First-principles data

HISS predicts that a (0 1 0)-oriented surface of Au2Al in Cmc2_1 (8.9 Å thick film) has a density of states N(E) averaged over approximately EF ± 0.2 eV of 0.303 states/eV per atom.

r2SCAN meta-GGA gives Rh3Co7 in Amm2 a density of states N(E) averaged over approximately EF ± 0.2 eV of 0.774 states/eV per atom, a spin polarization around the Fermi energy of -60.27 %, a Hill-averaged shear modulus GH of 93.75 GPa, an E_Hill of 248.0 GPa, a largest local magnetic moment (spin contribution) of 2.050 μB and a Voigt-Reuss-Hill Poisson ratio ν_VRH of 0.323.

r2SCAN+rVV10 gives a (1 1 0)-oriented surface of MgScHfFe in P4mm (8.6 Å thick film) a density of states N(E) averaged over approximately EF ± 0.2 eV of 0.675 states/eV per atom.

GGA-PBEsol predicts that a (1 0 0)-oriented surface of Ta2WB2 in P4/mbm (12.1 Å thick film) has a density of states N(E) averaged over approximately EF ± 0.2 eV of 0.472 states/eV per atom.

GGA-PBEsol predicts that the (010) surface of Pd6Ag5Bi in Cmmm (12.5 Å film) has a density of states N(E) averaged over approximately EF ± 0.2 eV of 0.282 states/eV per atom.

DFT-LDA gives the (100) surface of TiNbGe in I4/mmm (11.2 Å film) a density of states N(E) averaged over approximately EF ± 0.2 eV of 0.965 states/eV per atom.

HSE06 hybrid DFT predicts that the (100) surface of YPtZnAl2 in I4mm (12.2 Å film) has a density of states N(E) averaged over approximately EF ± 0.2 eV of 0.548 states/eV per atom.

optB88-vdW predicts that a free-standing 2D crystal of Hf2Zr2VSe10 in C2/m (2-layer slab) has a density of states N(E) averaged over approximately EF ± 0.2 eV of 0.362 states/eV per atom, a spin polarization around the Fermi energy of 83.97 % and a largest local magnetic moment (spin contribution) of 1.383 μB.

HSEsol predicts that the (110) surface of GdCu in Pm-3m (14.6 Å film) has a density of states N(E) averaged over approximately EF ± 0.2 eV of 0.574 states/eV per atom, a spin polarization around the Fermi energy of 8.02 % and a largest local magnetic moment (spin contribution) of 7.269 μB.

BEEF-vdW gives Mg3AuZn2 in P4/mmm a density of states N(E) averaged over approximately EF ± 0.2 eV of 0.311 states/eV per atom.

HSE06 hybrid DFT gives a (11-20)-oriented surface of CoCu3 in P-6m2 (3.7 Å thick film) (remark: doubtful: the cells may be in different spin or electronic states, so their differences needn't come from the stated change) a density of states N(E) averaged over approximately EF ± 0.2 eV of 0.197 states/eV per atom, a spin polarization around the Fermi energy of -7.30 % and a largest local magnetic moment (spin contribution) of 2.151 μB.

r2SCAN+SOC predicts that the (10-10) surface of MgAu2Ga in P63/mmc (3.8 Å film) (remark: doubtful) has a density of states N(E) averaged over approximately EF ± 0.2 eV of 0.341 states/eV per atom.

HSE06 hybrid DFT gives a (0 1 0)-oriented surface of In2AlSb3 in Pmmn (11.7 Å thick film) (remark: doubtful) a density of states N(E) averaged over approximately EF ± 0.2 eV of 0.274 states/eV per atom.

DFT-LDA predicts that a (10-10)-oriented surface of Sc3CoIn3Ge2 in P-62m (18.2 Å thick film) has a density of states N(E) averaged over approximately EF ± 0.2 eV of 0.422 states/eV per atom.

HSE06 hybrid DFT predicts that Ni5Sn in Cmmm has a density of states N(E) averaged over approximately EF ± 0.2 eV of 0.271 states/eV per atom, a spin polarization around the Fermi energy of -6.05 % and a largest local magnetic moment (spin contribution) of 0.877 μB.

HISS gives a (1 1 0)-oriented surface of YRhGe in Pnma (5.4 Å thick film) a density of states N(E) averaged over approximately EF ± 0.2 eV of 0.410 states/eV per atom.

r2SCAN meta-GGA predicts that a (1 0 1)-oriented surface of Sc2HfIn3 in P4/mmm (12.2 Å thick film) has a density of states N(E) averaged over approximately EF ± 0.2 eV of 0.793 states/eV per atom.

HSE06 hybrid DFT predicts that TiNb2Ru3 in P-3m1 has a density of states N(E) averaged over approximately EF ± 0.2 eV of 0.863 states/eV per atom.

GGA-PBEsol gives a (1 1 0)-oriented surface of Ba4MgIn in P4/mmm (9.0 Å thick film) (remark: doubtful) a density of states N(E) averaged over approximately EF ± 0.2 eV of 1.207 states/eV per atom.

mBEEF gives a (1 1 0)-oriented surface of MnRuNiGa in F-43m (8.3 Å thick film) a density of states N(E) averaged over approximately EF ± 0.2 eV of 0.640 states/eV per atom, a spin polarization around the Fermi energy of 21.72 % and a largest local magnetic moment (spin contribution) of 3.971 μB.

GGA-PBEsol gives the (100) surface of NbMo4 in I4/m (10.6 Å film) a density of states N(E) averaged over approximately EF ± 0.2 eV of 0.925 states/eV per atom.

r2SCAN meta-GGA predicts that a (10-10)-oriented surface of Ta2RuAl3 in P6_3/mmc (8.8 Å thick film) has a density of states N(E) averaged over approximately EF ± 0.2 eV of 0.595 states/eV per atom.

r2SCAN meta-GGA gives a (0 0 1)-oriented surface of Nb2B3 in Cmcm (7.8 Å thick film) a density of states N(E) averaged over approximately EF ± 0.2 eV of 0.264 states/eV per atom.

GGA-PBEsol predicts that a (1 0 0)-oriented surface of MnNi2Zn in I4/mmm (3.7 Å thick film) has a density of states N(E) averaged over approximately EF ± 0.2 eV of 0.654 states/eV per atom, a spin polarization around the Fermi energy of -16.58 % and a largest local magnetic moment (spin contribution) of 3.764 μB.

r2SCAN+rVV10 gives a (1 1 0)-oriented surface of Ti5WCo4 in P4/mmm (8.5 Å thick film) a density of states N(E) averaged over approximately EF ± 0.2 eV of 0.841 states/eV per atom.

GGA-PBEsol predicts that a (11-20) film of BaCu2Al (about 13 Å thick (on the ordered crystal's own axes), with La for the outermost Ba) has a density of states N(E) averaged over approximately EF ± 0.2 eV of 0.727 states/eV per atom.

GGA-PBEsol gives the (001) surface of V in Im-3m (5.9 Å film) a density of states N(E) averaged over approximately EF ± 0.2 eV of 1.601 states/eV per atom, a spin polarization around the Fermi energy of 45.98 % and a largest local magnetic moment (spin contribution) of 0.705 μB.

HSEsol gives the (10-10) surface of Mg2Rh in P-62m (19.4 Å film) a density of states N(E) averaged over approximately EF ± 0.2 eV of 0.270 states/eV per atom.

r2SCAN+rVV10 predicts that a (0001)-oriented surface of Ni6Zn8Ga in R-3 (9.7 Å thick film) has a density of states N(E) averaged over approximately EF ± 0.2 eV of 0.593 states/eV per atom.

optB88-vdW gives a (1 0 1)-oriented surface of Nb5Ir4Rh in P4/mmm (8.4 Å thick film) a density of states N(E) averaged over approximately EF ± 0.2 eV of 0.873 states/eV per atom.

r2SCAN+SOC predicts that a (0 0 1)-oriented surface of PtPd6Au2 in C2/m (15.8 Å thick film) has a density of states N(E) averaged over approximately EF ± 0.2 eV of 1.460 states/eV per atom.

GGA-PBEsol predicts that the (0001) surface of Sc4HfAl2 in R-3m (7.3 Å film) has a density of states N(E) averaged over approximately EF ± 0.2 eV of 1.620 states/eV per atom.